When Ti4Mn3Fe [P4/mmm, #123] (+3% biaxial strain in the (100) plane) is calculated with PBEsol, the electronic DOS in a window of about ±0.2 eV centered on the Fermi energy is 0.977 states/eV per atom, the total energy per atom referenced to zero strain is 25.87 meV/atom and the average of the two in-plane principal stresses (tension taken as positive) is 10.82 GPa.